SrAgCu2Sb2 [P-3m1], Ga dopant on a Sb site, 1 in 8 | PET-OMat-S (machine-learned potential) | substitution energy E_sub 0.3 eV
InGa4Al3N8 [Pm], C substituting for N (site 3 of 8), 1 in 16 | GGA-PBEsol | substitution energy E_sub 3.9 eV
In5GaSe3S3 [P3m1], Pb substituting for Ga, 1 in 4 | MACE-MPA-0 (machine-learned potential) (remark: doubtful: it includes the strain energy of another functional's geometry) | substitution energy E_sub 1.0 eV
SrZnBiF [P4/nmm], Sn dopant on a Bi site, 1 in 8 | r2SCAN meta-GGA | substitution energy E_sub 0.2 eV
tetragonal scheelite bismuth vanadate [I41/a], As dopant on a Bi site, 1 in 4 | DFT-LDA (remark: doubtful: it includes the strain energy of another functional's geometry) | substitution energy E_sub 2.6 eV
YScPd [Pnma], Co substituting for Pd, 1 in 8 | WC (remark: doubtful: it includes the strain energy of another functional's geometry) | substitution energy E_sub 1.3 eV
Ba2Ca2PBiO [I4mm], K dopant on a Ba site (6-fold site), 1 in 10 | HSE06 hybrid DFT (remark: doubtful) | substitution energy E_sub 2.0 eV
A15 V3Ir, Rh dopant on an Ir site, 1 in 8 | HSE06 hybrid DFT | substitution energy E_sub 0.8 eV
TiCoNi2 [P4/mmm], Fe substituting for Ni, 1 in 16 | r2SCAN meta-GGA | substitution energy E_sub 0.5 eV
ordered RuGe0.5Si0.5 [Fm-3m], Fe dopant on a Ru site, 1 in 16 | GGA-PBEsol | substitution energy E_sub 0.5 eV
rock-salt HfC [Fm-3m], Pd substituting for Hf, 1 in 16 | optB88-vdW (remark: doubtful: it includes the strain energy of another functional's geometry) | substitution energy E_sub 5.4 eV
Cd3Hg4STe6 [P1], Zn dopant on a Hg site (site 2 of 4), 1 in 8 | DFT-LDA (remark: doubtful: it includes the strain energy of another functional's geometry) | substitution energy E_sub -0.6 eV
Cu3In [P63/mmc], Hg dopant on an In site, 1 in 6 | GGA-PBEsol | substitution energy E_sub 0.4 eV
Au7InSn2Sb2 [Fmmm], Ag dopant on an Au site (6-fold site), 1 in 14 | GGA-PBEsol | substitution energy E_sub 0.5 eV
Ba2AgIn2 [C2/m], Tl dopant on an In site (3-fold site), 1 in 12 | HSE06 hybrid DFT | substitution energy E_sub 0.2 eV
chalcopyrite zinc tin arsenide, Re dopant on a Sn site, 1 in 8 | r2SCAN meta-GGA | substitution energy E_sub 2.4 eV
ordered Cd0.75Hg0.25Te [Amm2], S dopant on a Te site (next to 4 Cd), 1 in 16 | PET-OMat-S+D3(BJ) (machine-learned potential) | substitution energy E_sub -0.5 eV
ordered W0.5Mo0.5Si [P4mm], Hf dopant on a Mo site, 1 in 8 | GGA-PBEsol | substitution energy E_sub 0.6 eV
CuAlSSe [I212121], Ga dopant on an Al site, 1 in 8 | PET-OMAD-S (machine-learned potential) | substitution energy E_sub 0.7 eV
InVO4 [Cmcm], Al substituting for V, 1 in 6 | HSE06 hybrid DFT (remark: doubtful: two programs disagree under PBEsol) | substitution energy E_sub 4.0 eV
arsenic telluride [P-1], Br dopant on a Te site (6-fold site), 1 in 21 | rVV10 | substitution energy E_sub -0.9 eV
orthorhombic silicon diselenide, Be dopant on a Si site, 1 in 12 | r2SCAN meta-GGA (remark: doubtful: it includes the strain energy of another functional's geometry) | substitution energy E_sub 1.8 eV
Hf2ZrNbS8 [P3m1], N dopant on a S site (site 1 of 8), 1 in 24 | PET-OMat-S (machine-learned potential) (remark: doubtful: it includes the strain energy of another functional's geometry) | substitution energy E_sub 1.3 eV
Ti2InN MAX phase, Pt dopant on a Ti site, 1 in 16 | GGA-PBEsol | substitution energy E_sub 2.7 eV
tungsten [Pm-3n], substitutional Mg (12-fold site), 1 in 32 | MS0 (remark: doubtful: it includes the strain energy of another functional's geometry) | substitution energy E_sub 1.9 eV
Co3Si [P63/mmc], Hf dopant on a Co site, 1 in 18 | r2SCAN meta-GGA | substitution energy E_sub 0.1 eV
alpha-vanadium pentoxide [Pmmn], P dopant on an O site (2-fold site), 1 in 20 | r2SCAN meta-GGA (remark: doubtful: two programs disagree under PBEsol) | substitution energy E_sub 5.6 eV
NiAs-type ScTe [P63/mmc], Cd substituting for Sc, 1 in 24 | PET-OMAD-S (machine-learned potential) | substitution energy E_sub 2.0 eV
Ca2Ni4ZnP3 [C222], Se substituting for P (5-fold site), 1 in 9 | DFT-LDA (remark: doubtful: it includes the strain energy of another functional's geometry) | substitution energy E_sub 0.3 eV
Ga2Al3BAs6 [Cm], Zn dopant on an Al site (site 3 of 3), 1 in 18 | r2SCAN meta-GGA | substitution energy E_sub 1.1 eV
tantalum diselenide, Nb dopant on a Ta site in a sheet, 1 in 12 | OFR2 (remark: doubtful: it includes the strain energy of another functional's geometry) | substitution energy E_sub -0.3 eV
9R-barium ruthenate, S dopant on an O site (site 2 of 2), 1 in 18 | GGA-PBEsol | substitution energy E_sub 2.3 eV